Computed values

r2SCAN predicts that Co at the (101̄3)[12̄10] symmetric tilt boundary in hexagonal close-packed Ru (substitutional solute on the Ru site, 2.25 atoms nm⁻²) has a minimum Co–Ru separation of 2.47 Å, a Co solute Bader net charge of 0.20 e and a normal expansion relative to the clean grain boundary of -0.04 Å.